A (001)-oriented surface of Ni-Cu compound Ni2Cu3 [Immm] (slab thickness = 12.7 Å) was studied in DFT-PBEsol, where its average DOS within approximately ±0.2 eV of the Fermi level equals 1.078 states/eV per atom and its largest on-site spin moment equals 0.428 μ_B.
zirconium platinum germanide (ZrPtGe2) [Pmn21] was studied in DFT-PBE, where its average DOS within approximately ±0.2 eV of the Fermi level equals 0.408 states/eV per atom.
Within DFT-PBEsol, a (110)-oriented surface of L10 MnGa (slab thickness = 5.7 Å) is found to have an average DOS within approximately ±0.2 eV of the Fermi level of 0.874 states/eV per atom, an electron spin polarization in an energy window around EF of 3.92 % and a largest on-site spin moment of 3.005 μ_B.
A (010)-oriented surface of In-Sn compound In2Sn [C2/m] (slab thickness = 6.7 Å) was studied in DFT-PBE, where its average DOS within approximately ±0.2 eV of the Fermi level equals 0.509 states/eV per atom.
Zr2SiGe [P21/m] was studied in DFT (LDA), where its average DOS within approximately ±0.2 eV of the Fermi level equals 0.264 states/eV per atom.
Within PBE+D3, a (0001)-oriented surface of Li-Ag compound LiAg2 [P-3m1] (slab thickness = 6.8 Å) is found to have an average DOS within approximately ±0.2 eV of the Fermi level of 0.313 states/eV per atom.
the Mg-Pb compound MgPb [C2/m] was studied in DFT-PBE, where its average DOS within approximately ±0.2 eV of the Fermi level equals 0.448 states/eV per atom and its avg. Fermi velocity vF equals 9.189 10⁵ m/s.
Within PBE+D3(BJ), a sheet of TiSeTe [R3m] (5 layers) is found to have an average DOS within approximately ±0.2 eV of the Fermi level of 0.505 states/eV per atom.